Within HSE06, orthorhombic Pd4Au (Immm) (+1.5% biaxial strain in the (010) plane, other dimensions held) is found to have a DOS near E_F (about ±0.2 eV) of 0.951 states/eV per atom.
Within LDA, tetragonal AlVGe (P4/nmm) is found to have a DOS near E_F (about ±0.2 eV) of 0.723 states/eV per atom.
Within r2SCAN-L, orthorhombic CaAg (Cmcm) is found to have a DOS near E_F (about ±0.2 eV) of 0.589 states/eV per atom and a Fermi velocity averaged over the Fermi surface of 5.636 10⁵ m/s.
Within r2SCAN, cubic MgScCuSn (F-43m) (remark: doubtful) is found to have a DOS near E_F (about ±0.2 eV) of 0.370 states/eV per atom and a Fermi velocity averaged over the Fermi surface of 4.852 10⁵ m/s.
tetragonal MoCu (P4/mmm) was studied in HSE06, where its DOS near E_F (about ±0.2 eV) equals 0.546 states/eV per atom and its Fermi velocity averaged over the Fermi surface equals 7.098 10⁵ m/s.
trigonal RhPd (P3m1) was studied in LDA, where its DOS near E_F (about ±0.2 eV) equals 1.657 states/eV per atom and its Fermi velocity averaged over the Fermi surface equals 2.862 10⁵ m/s.
Ag5Al3 (P4/mmm) was studied in MS-B86bl, where its DOS near E_F (about ±0.2 eV) equals 0.256 states/eV per atom.
Within PBEsol, cubic NbVMn2 (Fm-3m) (on the lattice of NbVMo2) (remark: doubtful) is found to have a DOS near E_F (about ±0.2 eV) of 0.835 states/eV per atom, a Fermi velocity averaged over the Fermi surface of 2.888 10⁵ m/s, a spin polarisation near the Fermi level of 27.59 % and a largest local spin magnetic moment μ_spin of 1.393 μ_B.
Within LDA, tetragonal V3W5 (P4/mmm) (on the lattice of Ta3W5) is found to have a DOS near E_F (about ±0.2 eV) of 0.621 states/eV per atom.
Within vdW-DF3-opt2, trigonal HfZrTiTe6 (P3m1) is found to have a DOS near E_F (about ±0.2 eV) of 0.396 states/eV per atom.
orthorhombic TiIrPtFe (Pmmm) was studied in r2SCAN+SOC, where its DOS near E_F (about ±0.2 eV) equals 0.532 states/eV per atom, its largest local spin magnetic moment μ_spin equals 2.952 μ_B and its maximum absolute local orbital moment equals 0.066 μ_B.
Within HISS, hexagonal ScNi2Si (P6_3/mmc) is found to have a DOS near E_F (about ±0.2 eV) of 0.355 states/eV per atom.